Calculated properties

Compound & Symmetry & System & Functional & Remark & Result \\
\hline
amorphous Ta2O5 with 4.7 OH per nm² & - & reaction [C4H9S]* + Ru(tmm)(CO)3 → [C4H9S]Ru(tmm)(CO)2* + CO (Ru(tmm)(CO)3 = tricarbonyl(trimethylenemethane)ruthenium) at a full inhibitor layer of butanethiol (bound by BuSH + OH* → C4H9S* + H2O; 3.1 per nm²), 1.27 nm² cell & rev-vdW-DF2//r2SCAN+rVV10 & not checked against measurements; an unconfirmed saddle; one patch of a glass that a learned potential made; the slab has a lower form & E$_{TS}$ relative to the separated reactants 1.41 eV; barrier height measured from the adsorbed state 1.96 eV \\
diamond cubic Si & - & selenium substitutional next to oxygen at an interstitial site, spin-polarized, total moment 0 μB at charge state +2 and 1 μB at charge state +1 & hybrid DFT (HSE06) & such values missed their lab check & energy released on relaxing charge state +2 from the equilibrium geometry of charge state +1 to its own 0.05 eV; Huang–Rhys factor for lattice relaxation after the charge-state change +1 → +2, evaluated in charge state +2 1.6; ħω_eff, charge state q = +2, along the +2/+1 configuration coordinate 28 meV; energy released on relaxing charge state +1 from the equilibrium geometry of charge state +2 to its own 0.04 eV; Huang–Rhys factor for lattice relaxation after the charge-state change +2 → +1, evaluated in charge state +1 1.6; ħω_eff, charge state q = +1, along the +2/+1 configuration coordinate 26 meV \\
a-In–Ga–Zn–O with cation ratio In:Ga:Zn = 5:1:6 & - & O atom (bonded to 3 In and 1 Zn; 2.85 Å from the defect) at interstitial H (charge -1; as H on metal; nearest metals Zn at 1.9 Å, In at 2.0 Å, In at 2.2 Å, Zn at 3.2 Å and Ga at 3.3 Å) & LAK on r2SCAN geometries & such values missed their lab check; a learned potential made the glass; usually not the lowest form at this charge & nuclear quadrupole coupling constant C_Q of ¹⁷O 2.52 MHz \\
a-In–Ga–Zn–O with cation ratio In:Ga:Zn = 5:1:3 & - & In atom (with a share of the trapped electrons; neighbours O at 2.07, 2.22, 2.23, 2.36 and 2.42 Å; nearest metal In at 3.01 Å; 2.06 Å from the defect) at an O vacancy (charge 0; the missing O was bonded to 4 In; nearest metals In at 1.7 Å, In at 1.9 Å, In at 2.1 Å, In at 2.6 Å and Zn at 3.2 Å) & DFT (r2SCAN) & a learned potential made the glass; it may ionize in a larger cell & increase in s-electron count within the atomic sphere relative to the same atom without the defect 0.06 \\
polar Pca2₁ phase of HfO$_2$ with 3.12 cat.% Mn and compensating vacancies on 1.56% of O sites & - & unstressed, a single quasi-random Hf$_{31}$MnO$_{63}$ supercell, uniform P reversal in which polar and spacer layers trade places & DFT (r2SCAN) & the same calculation in r2SCAN+rVV10 missed its lab check; another path to the same state is lower; real films switch at far lower fields & E$_c$ (intrinsic, max. path slope, forward) 18.1 MV/cm; E$_c$ (intrinsic, max. path slope, backward) 14.6 MV/cm \\
cubic zinc-blende Al$_{0.75}$Sc$_{0.25}$N with 2.08% of the cations substituted by In & - & cell and ions relaxed to zero stress, single Al$_{35}$Sc$_{12}$InN$_{48}$ SQS cell & HSE06 on r2SCAN+rVV10 geometries & not checked against measurements & VBM relative to wurtzite, aligned at the anions -0.16 eV; conduction band minimum relative to that of the wurtzite phase, anion-aligned -0.83 eV \\
the gas-phase reaction VBr4 → VBr3 + Br & - & - & a collision-limit estimate on CCSD(T)//PBE0-D3(BJ) & not checked against measurements; the program warned about an electronic state & log10 of an upper bound on the high-pressure rate constant in s⁻¹ at 200 °C -10.9; log10 of an upper bound on the high-pressure rate constant in s⁻¹ at 300 °C -6.0; log10 of an upper bound on the high-pressure rate constant in s⁻¹ at 400 °C -2.5 \\
ScNi4As2 & P42/mnm & r2SCAN structure & r2SCAN with spin–orbit coupling & - & (ρ₀λ)_a, constant mean free path 25.5 ×10⁻¹⁶ Ω m²; resistivity–mean free path product for transport along c, constant-λ approximation 10.6 ×10⁻¹⁶ Ω m²; constant-mean-free-path ρλ (harmonic mean over the three principal axes) 17.4 ×10⁻¹⁶ Ω m² \\
gaseous B(CF3)3 & - & - & PBE0-D3(BJ) & - & distance from the central B to the ligand C atom 1.604 Å; IAO atomic charge at the B center 0.27 e; atoms-in-molecules (AIM) charge of the central B atom 1.97 e \\
bare Mo(110) & - & Mo(CO)6 adsorbed on a full inhibitor layer of 2,2,6,6-tetramethyl-3,5-heptanedione (enol) (bound by Hthd → C11H19O2* + ½ H2; 1.3 per nm²), 1.54 nm² cell & rev-vdW-DF2//r2SCAN+rVV10 & not checked against measurements; it binds more strongly between the inhibitors & molecular adsorption energy, E(surface + molecule) − E(surface) − E(molecule) -0.34 eV \\
low-density amorphous InGaZnO$_4$ (4.75 g/cm³) & - & O atom (bonded to 2 In and 1 Ga; 3.98 Å from the defect) at an O vacancy (charge +2; the missing O was bonded to 1 In, 1 Ga and 1 Zn; nearest metals In at 2.4 Å, Zn at 2.5 Å, Ga at 3.0 Å, Ga at 3.4 Å and Zn at 3.8 Å) & DFT (r2SCAN) & not checked against measurements; a learned potential made the glass; includes a lasting rearrangement of the glass; without the cell's charged background, about 0.2 eV higher per unit of positive charge; with the core hole its sign may differ & O 1s binding energy shift without final-state effects, relative to the O average in the defect-free film -0.21 eV; initial-state O 1s core-level binding energy shift relative to the same atom in the defect-free structure -0.42 eV \\
a-In–Ga–Zn–O with cation ratio In:Ga:Zn = 2:1:1 & - & O atom (bonded to 3 In; 2.88 Å from the defect) at an O vacancy (charge +2; the missing O was bonded to 3 In and 1 Zn; nearest metals In at 2.4 Å, Zn at 2.5 Å, In at 2.6 Å, In at 2.6 Å and In at 3.4 Å) & DFT (r2SCAN) & such values missed their lab check; a learned potential made the glass & nuclear quadrupole coupling constant C_Q of ¹⁷O 6.48 MHz; η (EFG) 0.43 \\